orthorhombic AuIn4 (Ccce)
functional: WC
density of states within about 0.2 eV of the Fermi level: 0.389 states/eV per atom

orthorhombic ordered Sn0.625Ge0.375O (Imm2), +2.25% biaxial strain parallel to (001), zero out-of-plane strain
functional: r²SCAN
remark: doubtful
hole mass (harmonic mean over directions): 1.478 m_e